## InGaZnO₄ (amorphous), Ga atom (neighbours O at 1.89, 1.97, 1.98 and 2.04 Å; H at 1.57 Å; nearest metal Zn at 2.67 Å; 1.57 Å from the defect) at interstitial H (charge -1; as H on metal; nearest metals Ga at 1.6 Å, In at 2.5 Å, In at 2.8 Å, In at 3.1 Å and Ga at 3.2 Å)
r²SCAN ΔSCF results
remark: not checked against measurements; a learned potential made the glass; usually not the lowest form at this charge; without the cell's charged background, about 0.2 eV higher per unit of positive charge
core-level Ga 2p binding-energy shift (relative to its element's mean in the defect-free film): -0.26 eV